Computed values

Crystal & Symmetry & System & Theory & Energy relative to the unstrained cell [meV/atom] & Mean in-plane stress, positive in tension [GPa] \\
\hline
AlGaP$_{2}$ & Pmn2$_{1}$ & +1.5% biaxial strain in the (001) plane & PBE & 3.637 & 1.852 \\